At the ωB97M-V//ωB97X-D3(BJ) level, CO⁺ formation by elimination of neutral RuI from gas-phase RuI(CO)⁺ (remark: not checked against measurements) shows a reaction energy for dissociation at 0 K of 7.68 eV.
According to ωB97M-V//ωB97X-D3(BJ), the dissociation of TaCl₄(OAc)⁺ into TaCl₄⁺ and OAc in the gas phase (remark: not checked against measurements) has a reaction energy for dissociation at 0 K of 1.58 eV.